Simulation summary

Q: What does rev-vdW-DF2 give for chromium interstitial embedded in the layer of an unsupported 2H-MoSe2 monolayer (remark: the same atoms are lower as another defect; such values missed their lab check)?
A: The trap level Et − Ev (0/-1) is 1.44 eV, the trap depth Ec − Et (0/-1) is 0.05 eV and the position of the 0/-1 defect transition level relative to E_vac is -4.09 eV.

Q: What does HSE06 give for Mo incorporated on the Hf sublattice (Mo_Hf) in monoclinic HfO2 (No. 14) (total magnetic moment 1 μB for q = -3 and 0 μB for q = -4, metastable configuration at q = -3) (remark: one charge is never the lowest (negative U))?
A: The trap level Et − Ev (-3/-4) is 5.59 eV and the trap depth Ec − Et (-3/-4) is 0.13 eV.

Q: What does HSE06 give for an Al vacancy defect (Vac_Al) in zinc-blende AlAs (No. 216) (lowest formation energy configuration for each q) (remark: the spin is unsure; not checked against measurements)?
A: The trap level Et − Ev (0/-1) is 0.74 eV, the pressure coefficient of the (0/-1) transition level relative to the valence band maximum is -14 meV/GPa and the ∂(E_CBM − ε(0/-1))/∂P is -8 meV/GPa.

Q: What does HSE06 give for Ir_W defect in a free-standing 2H-WS2 monolayer (remark: such values missed their lab check)?
A: The trap level Et − Ev (+2/+1) is -0.27 eV, the trap depth Ec − Et (+2/+1) is 2.63 eV, the position of the +2/+1 defect transition level relative to E_vac is -6.39 eV, the trap level Et − Ev (+1/0) is 0.77 eV, the trap depth Ec − Et (+1/0) is 1.59 eV and the position of the +1/0 defect transition level relative to E_vac is -5.34 eV.